Calculated properties

* PbGe3Te4 (R3m, No. 160), at 1 GPa: QSGW strong-absorption onset (α = 10 μm⁻¹) 1.266 eV, reflectivity at 589 nm 56.87 %, real refractive index (589 nm) 5.269, extinction coefficient k at 589 nm 3.093, real refractive index (193 nm) 0.955, extinction coefficient k at 193 nm 2.025